Computed values

r2SCAN predicts that tetragonal Hf3NbZn2 in P4/mmm has an average Bader volume per Hf atom of 17.2 Å3, an average Bader volume per Nb atom of 21.3 Å3 and an average Bader volume per Zn atom of 19.4 Å3.
r2SCAN predicts that Y3FeGe3 in C2/m has an average Bader volume per Y atom of 16.7 Å3, an average Bader volume per Fe atom of 16.4 Å3 and an average Bader volume per Ge atom of 27.0 Å3.
r2SCAN gives hexagonal La3CuIn3Ge2 in P-62m an average Bader volume per La atom of 23.8 Å3, an average Bader volume per Cu atom of 18.4 Å3, an average Bader volume per In atom of 25.6 Å3 and an average Bader volume per Ge atom of 28.4 Å3.
r²SCAN+rVV10 gives orthorhombic PbSn3Te4 in Cmmm an average Bader volume per Pb atom of 27.4 Å3, an average Bader volume per Sn atom of 26.0 Å3 and an average Bader volume per Te atom of 38.4 Å3.
r2SCAN predicts that BaMg6Ag2 in P4/mmm has an average Bader volume per Ba atom of 29.2 Å3, an average Bader volume per Mg atom of 18.7 Å3 and an average Bader volume per Ag atom of 41.3 Å3.
r2SCAN predicts that orthorhombic Y5In2Si2 in Cmce has an average Bader volume per Y atom of 17.9 Å3, an average Bader volume per In atom of 40.3 Å3 and an average Bader volume per Si atom of 31.2 Å3.
r²SCAN+rVV10 predicts that monoclinic MgHgI3 in C2/m has an average Bader volume per Mg atom of 6.6 Å3, an average Bader volume per Hg atom of 31.7 Å3 and an average Bader volume per I atom of 48.4 Å3.
r2SCAN predicts that tetragonal Nb5Au2 in I4/mmm has an average Bader volume per Nb atom of 17.1 Å3 and an average Bader volume per Au atom of 19.8 Å3.
r²SCAN+U+rVV10 gives K2AgMnBr6 in P21/c an average Bader volume per K atom of 21.5 Å3, an average Bader volume per Ag atom of 18.1 Å3, an average Bader volume per Mn atom of 11.4 Å3 and an average Bader volume per Br atom of 35.6 Å3.
r2SCAN gives monoclinic Ba6SrIn2 in C2/m an average Bader volume per Ba atom of 50.0 Å3, an average Bader volume per Sr atom of 29.6 Å3 and an average Bader volume per In atom of 63.6 Å3.
r²SCAN+U gives monoclinic BaMn(PO4)2 in C2/m an average Bader volume per Ba atom of 24.7 Å3, an average Bader volume per Mn atom of 6.5 Å3, an average Bader volume per P atom of 2.8 Å3 and an average Bader volume per O atom of 14.8 Å3.
r2SCAN predicts that PtAuAl4 in P4/mmm has an average Bader volume per Pt atom of 39.0 Å3, an average Bader volume per Au atom of 37.2 Å3 and an average Bader volume per Al atom of 7.4 Å3.
r2SCAN gives tetragonal Sc2Zr2Ag in I4/mmm an average Bader volume per Sc atom of 13.8 Å3, an average Bader volume per Zr atom of 27.6 Å3 and an average Bader volume per Ag atom of 27.6 Å3.
r2SCAN gives Ba3Rh2H12 in P-3m1 an average Bader volume per Ba atom of 26.9 Å3, an average Bader volume per Rh atom of 17.8 Å3 and an average Bader volume per H atom of 9.5 Å3.
r2SCAN predicts that tetragonal TiMoN2 in P4/mmm has an average Bader volume per Ti atom of 7.8 Å3, an average Bader volume per Mo atom of 10.9 Å3 and an average Bader volume per N atom of 10.4 Å3.
r2SCAN gives rhombohedral CeSmN2 in R-3m an average Bader volume per Ce atom of 17.7 Å3, an average Bader volume per Sm atom of 16.6 Å3 and an average Bader volume per N atom of 15.2 Å3.
r2SCAN predicts that tetragonal Y2Au2Pb in P42/mnm has an average Bader volume per Y atom of 15.8 Å3, an average Bader volume per Au atom of 28.2 Å3 and an average Bader volume per Pb atom of 31.6 Å3.
r²SCAN+rVV10 predicts that monoclinic NiRhBi6 in C2/m has an average Bader volume per Ni atom of 14.9 Å3, an average Bader volume per Rh atom of 20.6 Å3 and an average Bader volume per Bi atom of 30.7 Å3.
r²SCAN+U gives Cs3CaCu2F9 in C2 an average Bader volume per Cs atom of 30.1 Å3, an average Bader volume per Ca atom of 11.7 Å3, an average Bader volume per Cu atom of 9.8 Å3 and an average Bader volume per F atom of 14.2 Å3.
r2SCAN gives cubic Mn9Co7 in Pm-3m an average Bader volume per Mn atom of 11.1 Å3 and an average Bader volume per Co atom of 12.7 Å3.
r2SCAN predicts that BiGaAl2O6 in C2/c has an average Bader volume per Bi atom of 18.5 Å3, an average Bader volume per Ga atom of 9.4 Å3, an average Bader volume per Al atom of 3.4 Å3 and an average Bader volume per O atom of 15.2 Å3.
r2SCAN gives orthorhombic HfNiRhIr in Pmmm an average Bader volume per Hf atom of 11.4 Å3, an average Bader volume per Ni atom of 11.8 Å3, an average Bader volume per Rh atom of 16.0 Å3 and an average Bader volume per Ir atom of 18.5 Å3.
r2SCAN predicts that cubic CaLaAg4 in F-43m has an average Bader volume per Ca atom of 15.0 Å3, an average Bader volume per La atom of 25.1 Å3 and an average Bader volume per Ag atom of 24.1 Å3.
r2SCAN predicts that orthorhombic Ca2RhCuSn4 in Amm2 has an average Bader volume per Ca atom of 14.5 Å3, an average Bader volume per Rh atom of 23.2 Å3, an average Bader volume per Cu atom of 17.9 Å3 and an average Bader volume per Sn atom of 27.7 Å3.